Calculated properties

[DFT-PBEsol] FeCo (Pm-3m): largest on-site spin moment = 2.685 Bohr magnetons, Drude plasma energy ħω_p averaged over directions = 6.352 eV, directionally averaged resistivity–mean free path product = 7.157 10⁻¹⁶ Ω m²; vs observed: ordered moment = 2.8 μB (for Fe, ordered alloy, approximate, neutron diffraction and magnetization)
[rev-vdW-DF2] tetragonal FeTe, two-dimensional crystal, layer count 1: largest on-site spin moment = 1.842 Bohr magnetons